## Ru₂N (11-20) (space group R-3m, rhombohedral), 6.8-Å-thick slab
PBEsol results
⟨dNN⟩: 2.021 Å
height difference between the highest and lowest nuclei in the film: 5.459 Å
shortest interatomic distance: 1.941 Å

## MoCoSi (space group F-43m), (110) surface, 7.8 Å film
PBE results
⟨dNN⟩: 2.320 Å
height difference between the highest and lowest nuclei in the film: 6.097 Å
shortest interatomic distance: 2.261 Å

## 1T-nickel ditelluride (11-20) (space group P-3m1, trigonal), 5.8-Å-thick slab
PBE results
⟨dNN⟩: 2.507 Å
height difference between the highest and lowest nuclei in the film: 3.965 Å
shortest interatomic distance: 2.504 Å

## α-germanium selenide, freestanding sheet, 2-layer-thick film
rev-vdW-DF2 results
⟨dNN⟩: 2.554 Å
vertical distance between the top and bottom atoms: 8.124 Å
average layer spacing d_avg: 5.545 Å

## Sc₂AlN₃ (001) (space group Immm, orthorhombic), 18.5-Å-thick slab
PBE results
⟨dNN⟩: 2.108 Å
height difference between the highest and lowest nuclei in the film: 16.69 Å
shortest interatomic distance: 1.975 Å

## MgCdZn₂O₄ (11-20) (space group P3m1, trigonal), 8.2-Å-thick slab
LDA results
⟨dNN⟩: 1.933 Å
height difference between the highest and lowest nuclei in the film: 7.225 Å
shortest interatomic distance: 1.831 Å

## CoNiSi4, (100) film, about 8 Å thick ({110} on the underlying cubic axes), with Ru for the outermost Co
PBEsol results
⟨dNN⟩: 2.303 Å
vertical distance between the top and bottom atoms: 6.020 Å
nearest-neighbor distance between a substituted site and the rest of the film: 2.357 Å

## InAl₂P₃ (100) (space group Imm2, orthorhombic), 7.9-Å-thick slab
r2SCAN results
⟨dNN⟩: 2.365 Å
height difference between the highest and lowest nuclei in the film: 6.459 Å
shortest interatomic distance: 2.313 Å

## Ga4PAs3 (space group Cm), (010) surface, 6.0 Å film
PBE results
⟨dNN⟩: 2.426 Å
height difference between the highest and lowest nuclei in the film: 4.561 Å
shortest interatomic distance: 2.352 Å

## MgCdTe₂ (110) (space group I-42d, tetragonal), 4.6-Å-thick slab
PBEsol results
⟨dNN⟩: 2.730 Å
height difference between the highest and lowest nuclei in the film: 2.809 Å
shortest interatomic distance: 2.721 Å

## BiSi₂NbO₈ (100) (space group I-4m2, tetragonal), 3.4-Å-thick slab
PBE results
⟨dNN⟩: 1.719 Å
height difference between the highest and lowest nuclei in the film: 2.596 Å
shortest interatomic distance: 1.616 Å

## B20 nickel monosilicide (001) (space group P2₁3, cubic), 4.5-Å-thick slab
PBEsol results
⟨dNN⟩: 2.270 Å
height difference between the highest and lowest nuclei in the film: 2.818 Å
shortest interatomic distance: 2.252 Å

## Ni3S2 (space group R32), (10-11) surface, 4.1 Å film
PBE results
⟨dNN⟩: 2.212 Å
height difference between the highest and lowest nuclei in the film: 2.075 Å
shortest interatomic distance: 2.201 Å

## CuGaSSe (11-20) (space group P3m1, trigonal), 5.9-Å-thick slab
PBE results
⟨dNN⟩: 2.339 Å
height difference between the highest and lowest nuclei in the film: 4.646 Å
shortest interatomic distance: 2.282 Å

## In₃GaP₂As₂ (010) (space group Cm, monoclinic), 6.2-Å-thick slab
PBEsol results
⟨dNN⟩: 2.472 Å
height difference between the highest and lowest nuclei in the film: 4.775 Å
shortest interatomic distance: 2.319 Å

## rhombohedral germanium telluride (11-20), 12.7-Å-thick slab
PBE results
⟨dNN⟩: 2.807 Å
height difference between the highest and lowest nuclei in the film: 10.81 Å
shortest interatomic distance: 2.784 Å